Crystal  Space group  System  Functional  Remark  Result
NaSbBr2Cl2  Pm  +3% biaxial strain in the (100) plane  PET-MAD-S 1.6+D3(BJ) (machine-learned potential)  -  energy relative to the unstrained cell 5.504 meV/atom; mean in-plane stress, positive in tension 0.944 GPa
Pb2HfTiO6  P4mm  +1.5% biaxial strain in the (100) plane, other dimensions held  r²SCANh  -  theoretical smallest direct gap 4.056 eV
orthorhombic GeSi4C4Sn  Imm2  -  DFT (PBE)  doubtful: it includes the strain energy of another functional's geometry  energy of formation 0.28 eV/atom
tetragonal Ba3HfSn2O9  P4/mmm  uniaxial [110] strain of +1%  PET-MAD-S 1.6 (machine-learned potential)  -  energy relative to the unstrained cell 1.135 meV/atom; uniaxial stress, positive in tension 2.483 GPa
tetragonal AuAg9InSn  P4mm  uniaxial [001] strain of -1%  r2SCAN meta-GGA  -  density of states within about 0.4 eV of the Fermi level 0.277 states/eV per atom; energy relative to the unstrained cell 0.446 meV/atom; uniaxial stress, positive in tension -0.729 GPa
half-Heusler titanium cobalt antimonide  -  uniaxial [110] strain of +2.4%  r2SCAN meta-GGA  -  density 7.489 g/cm³; mean distance to the nearest neighbour 2.516 Å; shortest distance from Ti to its first shell of neighbours 2.507 Å; longest distance from Ti to its first shell of neighbours 2.581 Å; mean transverse strain -0.629 %
Ga3Al2N3As2  R3m  -  MACE-MPA-0 (machine-learned potential)  -  volume 15.4 Å³/atom
zinc-blende ZnS  -  uniaxial [111] strain of +2%  Stillinger-Weber (force field)  -  lowest optical phonon at the zone centre (negative if imaginary) 468.6 cm⁻¹